Computed values

gas-phase reaction AsMe3 + HF → AsMe2F + CH4 | ωB97M-V//PBE0-D3(BJ) (remark: not checked against measurements; the barrier from the reactants' complex may be much higher) | enthalpy of activation at 298 K (one step, relative to separated reactants) 193.6 kJ mol⁻¹ | Gibbs free energy of activation at 298 K and 1 bar (one step, relative to separated reactants) 232 kJ mol⁻¹ | Gibbs free energy of activation at 500 K and 1 bar (one step, relative to separated reactants) 260 kJ mol⁻¹ | Gibbs free energy of activation at 700 K and 1 bar (one step, relative to separated reactants) 287 kJ mol⁻¹
gas-phase reaction Sn(OiPr)4 → Sn(OH)(OiPr)3 + propene | PBE0-D3(BJ) (remark: not checked against measurements) | ΔH‡_298K for a single step 238.9 kJ mol⁻¹ | activation entropy ΔS‡ at T = 298 K and p = 1 bar for a single step 22 J/(mol K)